Task: estimate the DFT (PBEsol) result for Ru substituting for Rh in LaRhIn2 (Cmcm) (1 in 8).
Answer: density of electronic states g(E) within roughly 0.4 eV on either side of the Fermi level 0.468 states/eV per atom

Q: What does DFT (PBEsol) give for a neutral N monovacancy (V_N) (site 1 of 4) in Ta3Cr5N4 (P4mm) (48-atom simulation cell) (remark: doubtful)?
A: The density of electronic states g(E) within roughly 0.4 eV on either side of the Fermi level is 0.457 states/eV per atom, the spin polarization near the Fermi level is 6.14 %, the net magnetic moment of the simulation cell (spin only) is 7.276 Bohr magnetons and the maximum spin magnetic moment on a single atom is 1.989 Bohr magnetons.

Task: estimate the rev-vdW-DF2 result for Al substituting for Pb in La2Pd2Pb (P4/mbm) (1 in 6).
Answer: density of electronic states g(E) within roughly 0.4 eV on either side of the Fermi level 0.610 states/eV per atom

Q: What does HSEsol give for a N dopant on a C site (N_C) in Ti3AlC (Cmcm) (1 of 6 replaced)?
A: The density of electronic states g(E) within roughly 0.4 eV on either side of the Fermi level is 0.471 states/eV per atom.

Task: estimate the DFT (PBEsol) result for a neutral As monovacancy (V_As) (next to 2 As and 1 Pd) in Ca3Pd2As4 (C2/m) (36-atom simulation cell).
Answer: density of electronic states g(E) within roughly 0.4 eV on either side of the Fermi level 0.350 states/eV per atom

Q: What does hybrid DFT (HSE06) give for a Sc dopant on a Nb site (Sc_Nb) in A15 triniobium germanide (Pm-3n) (doped with 4.17% scandium)?
A: The density of electronic states g(E) within roughly 0.4 eV on either side of the Fermi level is 0.796 states/eV per atom.

Q: What does DFT (r2SCAN) give for SrCeI4 (C2/c)?
A: The density of electronic states g(E) within roughly 0.4 eV on either side of the Fermi level is 0.428 states/eV per atom, the spin polarization near the Fermi level is 75.33 % and the maximum spin magnetic moment on a single atom is 1.592 Bohr magnetons.

Q: What does DFT (PBEsol) give for FeAg4Pd2Cu2 (Cm)?
A: The density of electronic states g(E) within roughly 0.4 eV on either side of the Fermi level is 0.635 states/eV per atom, the spin polarization near the Fermi level is -56.63 %, the maximum spin magnetic moment on a single atom is 3.075 Bohr magnetons and the energy relative to the composition-weighted average of FePd6Cu2 and FeAg6Cu2 in their Fmmm forms is -24.66 meV atom⁻¹.

Task: estimate the DFT (LDA) result for Mn substituting for Ir in Mg4IrPtSn2 (P-6m2) (1 in 4).
Answer: density of electronic states g(E) within roughly 0.4 eV on either side of the Fermi level 0.331 states/eV per atom, spin polarization near the Fermi level -28.81 % and maximum spin magnetic moment on a single atom 2.434 Bohr magnetons

Q: What does hybrid DFT (HSE06) give for MoRu6Al5 (Immm)?
A: The density of electronic states g(E) within roughly 0.4 eV on either side of the Fermi level is 0.307 states/eV per atom.

Task: estimate the HISS result for the neutral H interstitial (H_i) in K2NbRuO6 (Fm-3m) (40-atom simulation cell).
Answer: density of electronic states g(E) within roughly 0.4 eV on either side of the Fermi level 0.188 states/eV per atom

Q: What does hybrid DFT (HSE06) give for a Mn dopant on a Fe site (Mn_Fe) in D019 Fe3Ga (1 of 18 replaced) (remark: doubtful: the cells may differ in a second way, such as a distortion that only some of them made, so their differences needn't come from the stated change)?
A: The density of electronic states g(E) within roughly 0.4 eV on either side of the Fermi level is 0.359 states/eV per atom, the spin polarization near the Fermi level is -38.14 % and the net magnetic moment of the simulation cell (spin only) is 50.16 Bohr magnetons.